Simulation summary

gas-phase reaction WO(NMe2)4 → WO(NMe2)3 + NMe2; CCSD(T)//PBE0-D3(BJ) (remark: not checked against measurements); bond dissociation enthalpy at 298 K: 229.2 kJ/mol
ZnO, Sn_Zn, charge +1, spin 1/2, about C3v symmetry, nucleus: Zn with 4 O at 1.94 to 2.04 Å, 3.32 Å from the atom with the most spin, mean of 6 alike; HSE06 hybrid DFT (remark: probably depends on the cell's size; the isotropic part lacks core polarization); isotropic ⁶⁷Zn hyperfine coupling a: 18.7 MHz; axial ⁶⁷Zn hyperfine coupling b (A∥ = a + 2b): 0.26 MHz
decomposition of adsorbed Ir(CH2CHCH)(CO)3 to adsorbed Ir(CO)3 and adsorbed CH2CHCH on the Ir(211) surface; rev-vdW-DF2 (remark: this method missed its lab check; the barrier may be far too high, as the path may not begin at the reactant's lowest pose; only an estimate, as no saddle converged); activation barrier from the adsorbed reactant: 0.65 eV
HfSiO4 [I41/amd], interstitial Ru; r2SCAN with HSE06 band edges (remark: a lower state may be missing; less sure for a partly filled d or f shell; a charge may not be stable; the host's gap may be too narrow); transition level above valence band (+2/+1): 3.91 eV; transition level below conduction band (+2/+1): 3.33 eV; transition level above valence band (+1/0): 4.12 eV; transition level below conduction band (+1/0): 3.13 eV
Mo(110) with one threefold-site O atom per two top-layer Mo atoms (2×1 periodicity), Cl atom (in Cl3Hf; bonded to Hf, and to Mo of the surface) of the adsorbed product of the step HfCl4 → HfCl3* + Cl*, coverage 0.89 × 10¹⁴ cm⁻²; RPBE ΔSCF on r2SCAN+rVV10 geometries (remark: not checked against measurements; the product may have lower forms); core-level Cl 2p3/2 binding-energy shift (relative to Cl bonded to Hf in gaseous HfCl4, after adding the adsorbate-free surface's work function): -1.98 eV
aqueous conversion of [Ce(H2PO4)(OH)(H2O)6]²⁺ (dodecahedral, singlet, ligand bound by 1 phosphoryl O, protonated at phosphoryl O ×2) to [Ce(H2PO4)(OH)(H2O)5]²⁺ (square antiprismatic, singlet, ligand bound by 2 phosphoryl O, protonated at phosphoryl O ×2), balanced by liquid water; ligand, in any protonation state: phosphate; ωB97M-V/SMD//B3LYP-D4 with no outer waters (remark: not checked against measurements); standard Gibbs energy change at 25 °C: 1.5 kJ/mol
Si2H6* dissociation to SiH3SiH2* + H* over Si-terminated TiSi(210) (lattice constants b < c < a); harmonic transition-state theory on r2SCAN+rVV10//rev-vdW-DF2 (remark: the same calculation in rev-vdW-DF2 missed its lab check on barriers; the barrier may be far too high, as the path may not begin at the reactant's lowest pose); log10 of the backward rate constant in s⁻¹ (300 °C, per site at unit coverages): 6.0; log10 of the reaction probability per collision from the gas (300 °C): 0.0
AlN, V_Al, charge -2, spin 1/2, about Cs symmetry, nucleus: N with 3 Al at 1.87 to 1.88 Å, with the most spin; DD-PBE0 on HSE06 geometries; isotropic ¹⁴N hyperfine coupling a: 29.5 MHz; axial ¹⁴N hyperfine coupling b (A∥ = a + 2b): 36.9 MHz; quadrupole coupling eQVzz/h of ¹⁴N: 5.35 MHz; net spin on the atom (in its Voronoi cell): 0.812 electrons
the gas-phase reaction MoCp2H2 + H2 → MoCpH3 + CpH; CCSD(T)//PBE0-D3(BJ) (remark: not checked against measurements; the saddle lies below the separated products; the products need a change of spin; oxidative addition wasn't searched); activation enthalpy at 298 K (one step, from separated reactants): 219.1 kJ/mol
amorphous Ga2O3, Ga atom (bonded to 5 O; to 6 O without the defect; 2.23 Å from the defect) at an O vacancy holding two H (charge +2; as one H on metal and a hydroxyl; the missing O was bonded to 4 Ga; nearest metals Ga at 1.8 Å, Ga at 2.1 Å, Ga at 2.2 Å, Ga at 2.4 Å and Ga at 3.3 Å); HSE06 on r2SCAN geometries (remark: such values missed their lab check; a learned potential made the glass); quadrupole coupling C_Q of ⁷¹Ga: -12.5 MHz
TiN(100) surface carrying 11.2 adsorbed oxygen atoms per nm², with no adsorbates beforehand, cell area 0.71 nm²; r2SCAN+rVV10 (remark: a rebuilt layer, which a real surface needn't reach; the slab may be too thin); work function: 5.56 eV; change in work function from the unmodified surface: 2.76 eV
gas-phase reaction YI3 → YI2 + I; PBE0-D3(BJ) (remark: not checked against measurements); bond dissociation enthalpy at 298 K: 369.1 kJ/mol; reaction entropy at 298 K and 1 bar: 137 J/(mol K)
Si(100)-(2×1) with every dimer capped by one OH and one H, the OH groups aligned on one side of the row, C atom (in a molecule with no bond to the surface; bonded to 2 O and C) of intact adsorbed acetic acid, coverage 0.85 × 10¹⁴ cm⁻²; r2SCAN ΔSCF on r2SCAN+rVV10 geometries (remark: not checked against measurements; at best metastable, as a reacted form is lower; less sure, as electrons probably drifted into a level that the hole pulls down; a charge-transfer final state, so the main line may lie higher); core-level C 1s binding-energy shift (relative to C bonded to 2 O and C in gaseous AcOH): -2.34 eV; final-state (screening) part of the C 1s shift (relative to C bonded to 2 O and C in gaseous AcOH): -2.58 eV
hole-induced peroxide defect (self-trapped holes, net charge +2) in amorphous In-Ga-Zn oxide of atomic ratio In:Ga:Zn = 4:2:3, on atoms within a few Å of an O site at the VBM, initially bonded to Ga (1.83 Å), Zn (1.89 Å) and Zn (1.92 Å), EF at the CBM, relative to the pristine film; HISS (remark: a learned potential made the glass; not checked against measurements, and a related check on crystals missed; one site in one model); formation energy (charge +2): 3.58 eV
gas-phase reaction HfI4 + Si(OH)(OSiH3)3 → Hf(OSi(OSiH3)3)I3 + HI, second reactant: a molecular model of a lone silanol; surface modeled: silica; PBE0-D3(BJ)//ωB97X-D3(BJ) (remark: not checked against measurements; another of the model's groups binds in the highest saddle, which may lie too low); activation enthalpy at 298 K (from separated reactants, singlet path): -20.7 kJ/mol
amorphous SiO2 with 2.1 OSiMe3 and 2.1 OH per nm², etch step (*O)3Si(OSi(CH3)3) + HCl(g) → (*O)2SiCl(OSi(CH3)3) + *OH (HCl breaking the Si-O back bond), at the Si that starts bonded to O at 1.59, O at 1.61, O at 1.65 and O at 1.65 Å, whose 1.65 Å bond breaks, 1.45 nm² cell; transition-state theory on RPBE//r2SCAN+rVV10 (remark: r2SCAN+rVV10 missed its lab check on barriers; one patch of a glass that a learned potential made; one site of one small amorphous model); log10 of the rate of crossing the barrier in s⁻¹ (from the gas at 1 Torr, per free site, 25 °C): -29.8; log10 of the rate of crossing the barrier in s⁻¹ (from the gas at 1 Torr, per free site, 250 °C): -16.0; log10 of the rate of crossing the barrier in s⁻¹ (from the gas at 1 Torr, per free site, 600 °C): -8.5
amorphous Al2O3 with 7.2 OH per 100 Å² of surface, 1-hexene adsorbed, in-plane cell area 1.11 nm², pressure of the gas 10 Pa; transition-state theory on ωB97M-V//r2SCAN+rVV10 (remark: not checked against measurements; one patch of a glass that a learned potential made; the slab has a lower form); log10 of the equilibrium fractional coverage by the intact molecule, ignoring reactions (250 °C): -5.9
surface-bound SiCl on the Ni-terminated (100) plane of delta-phase Ni2Si (unit-cell axes b < a < c), A = 1.05 nm²; r2SCAN+rVV10//rev-vdW-DF2 (remark: not checked against measurements; at best metastable in rev-vdW-DF2); mean formation energy per adsorbate (11.5 per nm², against SiH4(g), HCl(g) and H2(g)): -1.31 eV
gas-phase reaction GeF4(SMe2) → GeF4 + Me2S; CCSD(T)//PBE0-D3(BJ) (remark: not checked against measurements); bond dissociation enthalpy at 298 K: 35.5 kJ/mol
C2H5⁻ formation by electron attachment to gas-phase C2H5I with loss of a neutral iodine atom, parent molecule: iodoethane; PBE0-D3(BJ)//ωB97X-D3(BJ) (remark: not checked against measurements); thermochemical threshold energy at 0 K: 2.71 eV
gas-phase reaction Zr(iBu)(OMe)3 → ZrH(OMe)3 + Me2C=CH2; r2SCAN-D4//PBE0-D3(BJ) (remark: not checked against measurements); reaction enthalpy at 298 K: 102.3 kJ/mol
4H-SiC [P6_3mc], C_Si–Cl_C center, 4H polytype, charge +3, Cs symmetry, local vibrational mode: the 3rd highest of 4, mostly of atoms other than the defect's C, in a phonon gap; HSE06 at r2SCAN's lattice (remark: its lab check passed, but had no case like this); harmonic wavenumber: 654 cm-1
polar orthorhombic (Pca21) HfO2 with Ce on 18.8% of the cation sites, fully relaxed at zero stress, one Hf26Ce6O64 special quasirandom structure, uniform switching path that exchanges the polar and spacer layers; HSE06 on r2SCAN+rVV10 geometries (remark: not checked against measurements; may be too low, as this method's own top may lie elsewhere; another path to the same state is lower); switching barrier: 32.5 meV per formula unit
the aqueous equilibrium [TaO(OH)4(H2O)]⁻ + C6H6O2 ⇌ [TaO(C6H4O2)(OH)2(H2O)]⁻ + 2 H2O, ligand, in any protonation state: catecholate; LC-ωPBE-D3(BJ)/SMD//B3LYP-D4 with no outer waters (remark: not checked against measurements, and ωB97M-V/SMD's mean absolute error on binding constants is 8.1 log units); log10 of the equilibrium constant at 25 °C: 9.5